Crystal  Space group  System  Functional  Remark  Result
Sr₃FeNb₂O₉  P-3m1, trigonal  -  r2SCAN meta-GGA  doubtful  density of states within about 0.4 eV of the Fermi level 0.158 states/eV per atom
Zr2Nb2Ge3  C2/m  -  SG4  -  density of states within about 0.2 eV of the Fermi level 0.435 states/eV per atom
HMnOF  Cmc2₁, orthorhombic  -  DFT (PBEsol)  -  largest spin moment on one atom 4.458 μB
BaWO₃  Pm-3m, cubic  lattice parameters set to SrWO₃ values  DFT (PBEsol)  -  mean distance to the nearest neighbour 2.151 Å; mean distance from the Ba site to its 12 nearest neighbours 2.809 Å
Ga4SbAs3  Cm  +3% uniaxial strain along [001]  r2SCAN meta-GGA  -  longest distance from Ga to its first shell of neighbours 2.631 Å; mean transverse strain -0.572 %
U₂AsN₂  P-3m1, trigonal  -  r2SCAN meta-GGA  -  bulk modulus 133 GPa
Sn₃Cd₃Se₅Te  P3m1, trigonal  lattice parameters set to Sn₃Ge₃Se₅Te values  M06-SX  doubtful: the gap is so narrow that the bands may be crossed or inverted  theoretical smallest direct gap 0.601 eV
ferrous pyrophosphate  C2/m, monoclinic  +1% [010] uniaxial strain, lateral dimensions fixed  HSE06 hybrid DFT  doubtful: this method may have relaxed the cell to another structure than the given one  theoretical band gap 1.27 eV
Ti₃Pd₅  P4/mmm, tetragonal  +1.2% strain applied along the [100] axis  PET-OMat-S (machine-learned potential)  -  volume 15.7 Å³ per atom
MnAt₂  C2/m, monoclinic  -  HSE06+D3(BJ)  -  hole mass (harmonic mean over directions) 0.574 m_e; largest spin moment on one atom 4.704 μB
In₂Al₄N₃As₃  P3m1, trigonal  +1.5% [0001]/[1-100] shear strain  rMS-RPBEl  -  density of states within about 0.4 eV of the Fermi level 0.081 states/eV per atom
NbMoTi₂O₈  C222, orthorhombic  under biaxial strain of -3% in the (001) plane  DFT (PBEsol)  -  volume 11.7 Å³ per atom
W4Mo3  R-3m  -2.4% biaxial strain in the (0001) plane  r2SCAN meta-GGA  -  lattice constant a 4.364 Å; lattice constant c 19.62 Å; density 15.76 g/cm³; mean distance to the nearest neighbour 2.686 Å; shortest distance from Mo to its first shell of neighbours 2.685 Å; longest distance from Mo to its first shell of neighbours 2.805 Å
C2H8N6NiS2  P21/c  at 4 GPa  optB88-vdW  doubtful  electron effective mass 2.55 electron masses
Na2CO3  P63/mmc  -  HSE06 hybrid DFT  -  theoretical band gap 4.99 eV
Ga₇PAs₂Sb₄  R3m, rhombohedral  -  PET-OMAD-S (machine-learned potential)  -  bulk modulus 55 GPa